Computed values

| Crystal | Space group | Case | Theory | Remark | Result |
|---|---|---|---|---|---|
| Co₂PtNi₆ | C2/m, monoclinic | - | PBEsol+DMFT | - | largest lasting moment of a d shell in the paramagnet 1.277 μB; largest instantaneous moment of a d shell 1.758 μB; mass enhancement of the quasiparticles 2.582 |
| Heusler TiCo2Al | Fm-3m | Nb substituting for Al, 1 in 8 | PBEsol+DMFT | - | largest lasting moment of a d shell in the paramagnet 0.411 μB; largest instantaneous moment of a d shell 1.726 μB |
| CuSiO₃ | Pmma, orthorhombic | Sn substitutional on Si (SnSi), sublattice concentration 1/6 | PBEsol+DMFT | not the ground state | largest lasting moment of a d shell in the paramagnet 0.869 μB; largest instantaneous moment of a d shell 0.943 μB |
| Ti₂IrAl₈ | P4/mmm, tetragonal | - | PBEsol+DMFT | - | largest lasting moment of a d shell in the paramagnet 0.177 μB; largest instantaneous moment of a d shell 1.660 μB; mass enhancement of the quasiparticles 1.110 |
| Mn₄CoAl₅(110) surface | P4/mmm, tetragonal | film thickness 3.9 Å | PBEsol+DMFT | - | largest lasting moment of a d shell in the paramagnet 3.489 μB; largest instantaneous moment of a d shell 3.628 μB |
| VPt | P4/mmm, tetragonal | - | PBEsol+DMFT | - | largest lasting moment of a d shell in the paramagnet 0.362 μB; largest instantaneous moment of a d shell 1.940 μB; mass enhancement of the quasiparticles 1.398 |
| Co₆AlSi | P4/mmm, tetragonal | neutral Co vacancy defect (VCo) (next to 8 Co and 4 Si), 32-site supercell | PBEsol+DMFT | - | largest lasting moment of a d shell in the paramagnet 0.861 μB; largest instantaneous moment of a d shell 1.587 μB |
| CrAl₁₂ | - | (001) surface slab, approximately 8 Å thick, with Ga on the outermost Al sites | PBEsol+DMFT | - | largest lasting moment of a d shell in the paramagnet 0.921 μB; largest instantaneous moment of a d shell 2.217 μB; mass enhancement of the quasiparticles 1.330 |
| Rb2CuF5 | P4/mmm | - | PBEsol+DMFT | - | largest lasting moment of a d shell in the paramagnet 1.788 μB; largest instantaneous moment of a d shell 1.837 μB |
| ZrFeCo₄ | F4̄3m, cubic | - | PBEsol+DMFT | - | largest lasting moment of a d shell in the paramagnet 2.631 μB; largest instantaneous moment of a d shell 2.816 μB |
| CoTl₂GeO₆ | R3, rhombohedral | Sn substitutional on Tl (SnTl) (site 2 of 2), sublattice concentration 1/8 | PBEsol+DMFT | - | largest lasting moment of a d shell in the paramagnet 2.861 μB; largest instantaneous moment of a d shell 2.889 μB |
| Ta2VFe3 | P63/mmc | (10-10) surface, 4.2 Å film | PBEsol+DMFT | - | largest lasting moment of a d shell in the paramagnet 0.874 μB; largest instantaneous moment of a d shell 2.023 μB; mass enhancement of the quasiparticles 1.672 |
| ZrVSi₂O₇ | C2, monoclinic | neutral O vacancy defect (Va_O) (site 3 of 4), 33-site supercell | PBEsol+DMFT | - | largest lasting moment of a d shell in the paramagnet 2.935 μB; largest instantaneous moment of a d shell 3.012 μB |
| Ta₂MoO₆ | P4₂/mnm, tetragonal | - | PBEsol+DMFT | - | largest lasting moment of a d shell in the paramagnet 1.732 μB; largest instantaneous moment of a d shell 2.130 μB |
| Ta₃Nb₄(110) surface | I4/mmm, tetragonal | film thickness 4.6 Å | PBEsol+DMFT | - | largest lasting moment of a d shell in the paramagnet 0.138 μB; largest instantaneous moment of a d shell 1.751 μB; mass enhancement of the quasiparticles 1.083 |
| Fe₇Ni | I4/mmm, tetragonal | Au substitutional on Fe (AuFe) (site 2 of 3), sublattice concentration 1/28 | PBEsol+DMFT | - | largest lasting moment of a d shell in the paramagnet 1.979 μB; largest instantaneous moment of a d shell 2.451 μB |
| VNiGe(010) surface | Pnma, orthorhombic | film thickness 5.4 Å | PBEsol+DMFT | - | largest lasting moment of a d shell in the paramagnet 2.598 μB; largest instantaneous moment of a d shell 3.016 μB |
| CsCl-type RhIn | Pm3̄m, cubic | Pb substitutional on In (PbIn), sublattice concentration 1/16 | PBEsol+DMFT | - | largest lasting moment of a d shell in the paramagnet 0.105 μB; largest instantaneous moment of a d shell 1.140 μB |
| ScFe₄As₂ | P4₂/mnm, tetragonal | - | PBEsol+DMFT | - | largest lasting moment of a d shell in the paramagnet 0.715 μB; largest instantaneous moment of a d shell 1.891 μB; mass enhancement of the quasiparticles 1.923 |
| IrCo₂ | C2/m, monoclinic | - | PBEsol+DMFT | - | largest lasting moment of a d shell in the paramagnet 0.666 μB; largest instantaneous moment of a d shell 1.607 μB; mass enhancement of the quasiparticles 1.885 |
| Co₈NiAg | P3m1, trigonal | - | PBEsol+DMFT | - | largest lasting moment of a d shell in the paramagnet 0.979 μB; largest instantaneous moment of a d shell 1.680 μB |
| SrNiF₄ | - | (010) surface slab, thickness t ≈ 7 Å (ordered-cell indices), Cl substitution at the outermost F sites | PBEsol+DMFT | - | largest lasting moment of a d shell in the paramagnet 1.913 μB; largest instantaneous moment of a d shell 1.935 μB |
| CuAsO₄ | I4̄, tetragonal | - | PBEsol+DMFT | - | largest lasting moment of a d shell in the paramagnet 0.000 μB; largest instantaneous moment of a d shell 0.828 μB |
| PdFeOTe | P4/nmm, tetragonal | - | PBEsol+DMFT | - | largest lasting moment of a d shell in the paramagnet 3.114 μB; largest instantaneous moment of a d shell 3.257 μB |